DFT results

crystal & space group & system & theory & remark & result \\
\hline
aluminium & No. 225 & decohesion at a (111) layer of interstitial hydrogen atoms, 14.52 H per nm² or 1 per primitive cell of the plane, neutral cell, cut between atomic planes 2.30 Å apart & DFT (r2SCAN) & the guests by themselves already part the crystal & unrelaxed E$_{sep}$ (opening δ = 0.25 Å) 0.225 J m-2; unrelaxed E$_{sep}$ (opening δ = 0.4 Å) 0.456 J m-2; unrelaxed E$_{sep}$ (opening δ = 0.45 Å) 0.535 J m-2; unrelaxed E$_{sep}$ (opening δ = 0.65 Å) 0.837 J m-2; unrelaxed E$_{sep}$ (opening δ = 0.9 Å) 1.143 J m-2; unrelaxed E$_{sep}$ (opening δ = 1.4 Å) 1.512 J m-2 \\
copper & No. 225 & brittle cleavage along a (111) sheet of Be solutes occupying Cu lattice sites, 4.52 Be per nm² or 1 per 4 primitive cells of the plane, neutral cell, cut between atomic planes 2.06 Å apart & DFT (r2SCAN) & - & unrelaxed E$_{sep}$ (opening δ = 0.25 Å) 0.293 J m-2; unrelaxed E$_{sep}$ (opening δ = 0.45 Å) 0.729 J m-2; unrelaxed E$_{sep}$ (opening δ = 0.49 Å) 0.822 J m-2; unrelaxed E$_{sep}$ (opening δ = 0.65 Å) 1.187 J m-2; unrelaxed E$_{sep}$ (opening δ = 0.9 Å) 1.696 J m-2; unrelaxed E$_{sep}$ (opening δ = 1.4 Å) 2.419 J m-2 \\
cobalt metal & No. 194 & brittle cleavage along a (0001) sheet of Re solutes occupying Co lattice sites, 4.78 Re per nm² or 1 per 4 primitive cells of the plane, neutral cell, cut between atomic planes 1.98 Å apart & DFT (PBEsol) & - & unrelaxed E$_{sep}$ (opening δ = 2.2 Å) 5.037 J m-2; unrelaxed cleavage energy at full separation 5.396 J m-2 \\